Simulation summary

With transition-state theory on optB88-vdW//r²SCAN+rVV10 (no better than guessing on published processes), we obtain for the initial uptake of tricarbonyl(trimethylenemethane)ruthenium after the inhibitor 1,3-dimethylimidazol-2-ylidene (100 Pa; a layer with a one-molecule gap in each cell wherever it stays) on bare Ru(0001) versus methylated amorphous SiO2 (a model of SiOCH), with 2.8 Si-CH3 and 1.4 OH per nm² (precursor at 10 Pa) (remark: r2SCAN+rVV10 missed its lab check on sticking probabilities; first steps on ideal surfaces, not a film's selectivity; one patch of a glass that a learned potential made; the slab may have a lower form; this approach missed its lab check on selectivity; uptake on Ru(0001) is rough; uptake on SiOCH may be too low) a log10 of the uptake rate on Ru(0001) over that on SiOCH (150 °C) of 0.6.